According to r2SCAN, the (100) surface plane of MgAs<sub>2</sub> (I4<sub>1</sub>22) (As termination above 2 Mg, from the bulk band edges) has a valence band maximum below the vacuum level of 5.7 eV. At the HSE06 level, the (110) surface of TmWO4Cl (P-1) (ending in O over Cl and W, from the bulk band edges) (remark: 4f levels left out) shows a valence band maximum below the vacuum level of 9.2 eV. According to r2SCAN, the (110) surface plane of Bi<sub>2</sub>P<sub>4</sub>O<sub>13</sub> (C2/c) (2 O termination above Bi<sub>2</sub>O<sub>4</sub>, from the bulk band edges) has a valence band maximum below the vacuum level of 8.1 eV. According to HSE06, the (100) surface plane of orthorhombic perovskite BaTiO<sub>3</sub> (TiO<sub>2</sub> termination above BaO, from the bulk band edges) has a valence band maximum below the vacuum level of 7.4 eV.